First-principles data

Crystal & Space group & Functional & Result \\
\hline
Ca$_4$In$_2$Al & #166 & r²SCAN & L* 82; CIELAB a* (+ red, − green) -2; CIE 1976 b* coordinate 4; CIELAB chroma 5 \\
Rb$_2$LiVTe$_4$ & #70 & r2SCAN+rVV10 & V/N 36.0 A^3/atom \\
Sc3PtGa2Al3 & P-62m & r²SCAN & unscreened Drude ħω_p 2.42 eV; minimum unscreened plasma energy over polarizations 2.14 eV; lowest plasmon excitation energy 15.51 eV; absorptance averaged over the solar spectrum in the opaque limit 47 %; T$_{vis}$ of a 10 nm film 20 %; energy width ΔE of the hyperbolic window 0.00 eV \\
Rb$_2$GeO$_3$ & #14 & r2SCAN + SOC & valence-band spin-splitting energy 0.00 meV; spin-splitting parameter α of the valence band 0.00 eV Å; spin-splitting energy ΔE (CB) 0.00 meV; CB spin-splitting coefficient α 0.00 eV Å \\
PtCd$_2$Ga & #194 & r²SCAN & ⟨ε$_2$^inter⟩ (800–2500 nm) 12 \\
Ir$_4$Al$_8$B & #142 & r²SCAN & DOS at the Fermi level (SOC included) 0.32 per eV per atom; SOC-corrected cohesive energy 5.47 eV atom⁻¹ \\
BaAl$_3$Br$_{12}$ & #161 & r2SCAN+rVV10 & closest Al–Br contact distance 2.27 Å; closest Ba–Br contact distance 3.29 Å \\
TiRh$_4$Zn$_2$Si & #123 & r²SCAN & formation energy -0.80 eV atom⁻¹ \\
SmFeB$_4$ & #55 & r²SCAN & Fe site magnetic moment without 4f moments 1.78 μ_B \\
Ba$_4$Ru$_3$OsO$_{12}$ & #166 & r²SCAN & closest Os–O contact distance 1.95 Å; closest Ru–O contact distance 1.99 Å; closest Ba–O contact distance 2.77 Å \\
LaBiO2S & P3m1 & r2SCAN + SOC & valence-band spin-splitting energy 10 meV; spin-splitting energy ΔE (CB) 890 meV \\
τ-MnAl & - & r²SCAN & bare plasma frequency ω$_{pl}$ 4.15 eV; RMS Fermi velocity 5.04 ×10⁵ m/s; product of electrical resistivity ρ and carrier mean free path λ 15.2 ×10⁻¹⁶ Ω m²; minimum plasma energy ħω_p 3.32 eV; ω$_p$,max 5.44 eV; ρλ product along the best axis 9.35 ×10⁻¹⁶ Ω m² \\